A neutral tantalum monovacancy in weberite-type La3TaO7 (Ta-rich) was studied in r2SCAN, where its defect formation energy (no ionic relaxation) equals 19.73 eV and its change in total magnetization equals 3 μB. DyRh2Ge2(001) (No. 139) (outermost layer a half layer of Dy, subsurface Ge) was studied in r2SCAN, where its direction-averaged surface stress (tensile positive) equals 0.4 N/m. TaMoO4(100) (No. 109) (outermost layer O, subsurface TaMoO2, from the bulk band edges) was studied in r²SCAN+U, where its ionisation energy equals 5.29 eV. A barium monovacancy in Ba2SeS (No. 166) (growth conditions most conducive to defect formation) was studied in r²SCAN+rVV10 with HSE06 band edges (remark: further charges may be stable), where its charge-state -2 formation energy (E_F at the VB maximum) equals 4.38 eV. Within r²SCAN with HSE06 band edges, Rh vacancy in BiRhS (P213) (remark: further charges may be stable) is found to have a number of singly occupied orbitals in the +1 charge state of 2, a number of singly occupied orbitals in the -1 charge state of 0.00, a number of singly occupied orbitals in the -2 charge state of 1 and a number of singly occupied orbitals in the -3 charge state of 0.00. Within r2SCAN, the (100) surface of TaNi4Pd (F-43m) (ending in half a plane of Pd over 2 Ni) is found to have an E_surf of 2.61 J/m2. Within r2SCAN, C15 YFe2(110) (No. 227) (outermost layer a half layer of Fe, subsurface YFe) is found to have a m_loc of the uppermost Fe sites of 2.84 μB and a m_loc of the uppermost Y sites of 0.42 μB. Within r²SCAN+rVV10, C4H10N4Na2O7 (No. 2) is found to have a distance to the convex hull of 426 meV atom⁻¹, an E_coh per atom of 4.10 eV/atom and a ρ_calc of 1.80 g/cm³. Within PBE0, the complex formed by an interstitial hydrogen atom and a magnesium monovacancy in rock-salt magnesium oxide is found to have an association energy for (V(Mg)–H(i))⁺ formed from V(Mg)⁰ + H(i)⁺ (positive means attraction) of 1.91 eV, an association energy for (V(Mg)–H(i))⁰ formed from V(Mg)⁻ + H(i)⁺ (positive means attraction) of 2.44 eV, an association energy for (V(Mg)–H(i))⁻ formed from V(Mg)²⁻ + H(i)⁺ (positive means attraction) of 2.78 eV and an association energy for (V(Mg)–H(i))³⁻ formed from V(Mg)²⁻ + H(i)⁻ (positive means attraction) of -0.55 eV. Within r2SCAN, CaCu2Al5(103) (No. 71) (outermost layer Cu, subsurface 2 Al) is found to have an outward shift δz of outer Cu atoms with respect to mid-slab of -0.23 Å. Within r²SCAN with HSE06 band edges, a nitrogen monovacancy in Zr2ON2 (No. 1) (Wyckoff site 1a, x = 0.49, y = 0.8, z = 0.52) (remark: further charges may be stable) is found to have a 300 K emission peak width (FWHM) for capture of a VBM hole by the +2 charge state of 0.50 eV. Sr2GdO4(100) (No. 55) (outermost layer Gd, subsurface Sr) was studied in r2SCAN, where its WF equals 3.29 eV. Within r2SCAN, a random substitutional alloy of LaLu0.75Sc0.25O3 (No. 62) is found to have an E_f of -3.79 eV/atom. Within HSE06, the complex formed by an interstitial hydrogen atom and silicon at the arsenic position in zinc-blende gallium arsenide is found to have a total magnetic moment in charge state 0 of 0 μB. Within r²SCAN+rVV10 with HSE06 band edges, mercury on the aluminum site in AgHg2AlTe4 (No. 121) is found to have a charge-state transition level (0/-) referenced to the VBM of 0.13 eV and a charge-state transition level (0/-) under the CBM of 0.84 eV. Within r²SCAN+rVV10 with HSE06 band edges, a sulfur monovacancy in lead sulfide (No. 63) (remark: further charges may be stable) is found to have a number of singly occupied orbitals in the +2 charge state of 0.00, a number of singly occupied orbitals in the +1 charge state of 1 and a number of singly occupied orbitals in the 0 charge state of 0.00.